First-principles data

When a Zn atom (bonded to 4 O; 2.44 Å from the defect) at an O vacancy (charge +2; the missing O was bonded to 1 In, 1 Ga and 1 Zn; nearest metals Ga at 2.1 Å, In at 2.4 Å, Zn at 2.4 Å, Zn at 2.8 Å and In at 3.2 Å) in amorphous InGaZnO4 of low density (5.24 g/cm³) is calculated with DFT-r2SCAN (remark: such values missed their lab check; a learned potential made the glass), the quadrupole coupling C_Q of ⁶⁷Zn is 37.4 MHz and the field-gradient asymmetry η is 0.42.